Simulation summary

(001) Cr1 In17 Mo3 O36 surface (space group P1) by DFT (r2SCAN) => surface energy 0.7 J/m²
Ge1 In2 Te4 (space group I-4) by r2SCAN+rVV10 => net magnetic moment 0.0 μB per atom
(100) Cu2 Ge1 Se2 Te1 surface (space group Imm2) by r2SCAN+rVV10 => surface energy 0.5 J/m²
Bi1 Br4 Li1 (space group P2/c), ion: Br, by: vacancy, directions: 1 by a search for hops corrected in HSE06 (with a learned potential, which alone relaxed some or all structures) (remark: here with no correction for the supercell's size) => migration barrier for Br by vacancies along the easiest path, by HSE06 0.397 eV
Ba1 Pd5 Sn3 (space group Cmcm) by DFT (r2SCAN) => net magnetic moment 0.0 μB per atom
(101) O1 Pb2 Zr6 surface (space group P4/mnc) by RPBE => adsorption energy of whole CO in RPBE -1.85 eV
Ti5AgSn3 (space group P63/mcm) by DFT (r2SCAN) => formation energy -0.3 eV per atom
Ho5 Tl3 (space group I4/mcm), V_Tl[0] center, thallium chemical potential at its upper limit by DFT (r2SCAN) => formation energy 2.2 eV
Ca2Pd2Ga (space group Fdd2), neutral Ca vacancy, Ca-rich by DFT (r2SCAN) => formation energy 2.5 eV
ordered In0.5Al0.5N (space group Pmc21), Co_i center by the study of a defect (r2SCAN, against HSE06's band edges) => defect's formation energy in mid-gap, under the growth that favours it 2.92 eV, interstitial's formation energy in mid-gap, from its element 2.87 eV
(101) Bi2 In4 Se9 surface (space group P21/m) by r2SCAN+rVV10 => surface energy 0.3 J/m²
Ag3 Li1 Pd1 (space group I4mm) by r2SCAN+rVV10 => density 9.43 g/cm³, energy above competing phases 39 meV/atom, cohesive energy 3.23 eV/atom, states at Fermi level 0.25 per eV per atom
Li2 Pd2 Tm1 (space group I4/mmm) by DFT (r2SCAN) => formation energy -0.6 eV per atom
boron monosulfide (space group R3m) by optB86b-vdW => calculated band gap 2.0 eV [expt.: BS (rhombohedral (r-BS), R-3m): optical gap = 3.1 eV (powder, absorption onset at 400 nm, p-type, UV-vis absorption)]
N32 V1 Zr31 (space group Pm-3m) by DFT (r2SCAN) => density 7.20 g/cm³, energy above competing phases 22 meV/atom, cohesive energy 7.14 eV/atom, states at Fermi level 0.27 per eV per atom
Al2 Mo1 O6 (space group P42/mnm) by PBE0 => band gap by PBE0 2.98 eV
Cu6 Pd12 Pt1 (space group R-3) by DFT (r2SCAN) => shear modulus 49 GPa, Young's modulus 135 GPa
O8 Pb2 Ti3 (space group C2/m), N_O center by the study of a defect (r2SCAN+rVV10, against HSE06's band edges) => defect's formation energy in mid-gap, under the growth that favours it 1.89 eV, defect's formation energy in mid-gap on its cheapest site, under the growth that favours it 1.89 eV
Au2 Ba3 (space group R-3) by r2SCAN+rVV10 (remark: the magnetic order is undecided) => largest atomic moment 0.03 μB, magnetisation 0.01 T, size of the spin polarisation at Fermi level 11 %
Au1 Na1 Pb2 (space group Cmcm) by DFT (r2SCAN) => calculated band gap 0.0 eV
Cd2 O1 Te1 (space group I-42d), F_i center by a hydrogen-like model (on r2SCAN's band mass) (remark: a hydrogen-like estimate) => defect's donor level by HSE06, below the conduction-band bottom 0.01 eV, defect's deepest level by HSE06, from the nearer band edge 0.01 eV
Sr2Pd6Sn (space group C2/m) by r2SCAN+rVV10 => elongation of the equilibrium shape 1.03, flatness of the equilibrium shape 1.03, share of the equilibrium shape on its main form of face 11 %, mean surface energy of the equilibrium shape 1.31 J/m², formation energy of a 5 nm particle -0.389 eV per atom, sphericity of the equilibrium shape 0.97
Ca2 Co1 O6 Sb1 (space group P21/c) by r2SCAN+U => net magnetic moment 0.0 μB per atom
CuAu-I ordered InGaAs2 (space group P-4m2) by LAK => calculated excess of the least direct gap over the band gap in LAK 0.00 eV